First-principles data

We ran r2SCAN on HSE06 geometries on Bi incorporated on the Y sublattice in bixbyite yttrium oxide (charge +1, spin 1/2, on the Y site with 6 O at a mean 2.28 Å, about S6 symmetry, nucleus: O with 1 Bi at 2.26 Å and 3 Y at 2.29 to 2.37 Å, 2.26 Å from the atom with the most spin, mean of 6 alike) (remark: this charge is never the stable one; in a test radical the isotropic part was over 25% off the all-electron value) and found that its isotropic ¹⁷O hyperfine constant A_iso is -43.1 MHz and its A_dip(¹⁷O) (A∥ = A_iso + 2A_dip) is -19.3 MHz.
When the ligand transfer F* + SOCl2 → Cl* + SOFCl, which hands Cl to a top Zn atom (originally bonded to 5 F) on ZnF2(110) (1.65 nm² cell) is calculated with r2SCAN+rVV10 (remark: not checked against measurements), the energy of the deepest well located, relative to the separated reactants is -1.45 eV and the ΔE_r from the lowest-energy bound state found to the separated products is 1.12 eV.
When a single Mo adatom on two layers of pseudomorphic W on Ru(0001) is calculated with transition-state theory on r2SCAN+rVV10 (remark: not checked against measurements; the search for paths was incomplete; probably depends on the cell's size; the added element's arrangement is assumed; the prefactor is assumed, and may be tenfold off), the single-path hopping rate in the most favorable direction at 25 °C is 3e+08 s⁻¹, the single-path hopping rate in the most favorable direction at 100 °C is 2.8e+09 s⁻¹, the single-path hopping rate in the most favorable direction at 250 °C is 3.8e+10 s⁻¹ and the single-path hopping rate in the most favorable direction at 400 °C is 1.7e+11 s⁻¹.
We ran r2SCAN-D4//ωB97X-D3(BJ) on the reactant complex of the gas-phase ligand exchange SiH(N(CH3)2)3 + AlCl3 → SiHCl(N(CH3)2)2 + Al(N(CH3)2)Cl2 (singlet) (remark: not checked against measurements) and found that its 298 K enthalpy referenced to the isolated reactants is -146.6 kJ/mol.
When Ru₃₆W₅₄N₁₀ in amorphous form (melt-quenched) is calculated with LDA on PBEsol geometries (remark: a learned potential made the glass), the DOS(E_F) is 0.73 states/(eV atom).
We ran rev-vdW-DF2 on the dissociation of adsorbed SiHF₂ into adsorbed SiHF and F on the Si/Ti-terminated Ti₅Si₃(0001) surface (remark: the program warned about an electronic state; the barrier may be too low, as DFT didn't follow the whole path) and found that its stretched F-Si bond length in the TS geometry (bond breaking) is 2.34 Å, its ν‡ (magnitude of the imaginary frequency, fixed slab) is 140 1/cm, its net adsorbate charge at the transition state from Bader analysis is -1.12 e and its ZPE correction to the forward barrier is -0.03 eV.
When adsorbed Fe cluster of size n = 4 on Ag(111) (lowest form found, unreacted with the surface) is calculated with RPBE (remark: the same calculation in r2SCAN+rVV10 missed its lab check), the average adatom–adatom binding energy per atom of the cluster, isolated-adatom reference (positive = attractive) is 0.92 eV, the energy required to detach a single atom from the cluster onto the bare surface as an isolated adatom is 1.35 eV, the formation energy per metal atom (reference: bulk metal) is 1.55 eV, the E_b = (E_slab + n E_atom − E_cluster/slab)/n is 2.72 eV and the splitting energy into 2-atom + 2-atom adsorbed clusters is 1.99 eV.
When the reaction O-H* + O-Sn(OMe)3* → (O)2Sn(OMe)2* + MeOH (later ligand exchange; following O-H* + Sn(OMe)4 → O-Sn(OMe)3* + MeOH; the grafted Sn is bonded to one O and one OH of the surface) on hydroxylated rutile-SnO₂(110) carrying 4.7 terminal OH nm⁻² and 4.7 bridging OH nm⁻² (1.29 nm² cell) is calculated with transition-state theory on rev-vdW-DF2//r2SCAN+rVV10 (remark: r2SCAN+rVV10 missed its lab check on barriers; a lower path may exist; sensitive to the slab's thickness; the products lie above the transition state; the starting surface has a lower form), the log10[k(100 °C)/s⁻¹] is 7.6, the log10[k(200 °C)/s⁻¹] is 8.7, the log10[k(300 °C)/s⁻¹] is 9.4 and the log10[k(400 °C)/s⁻¹] is 9.9.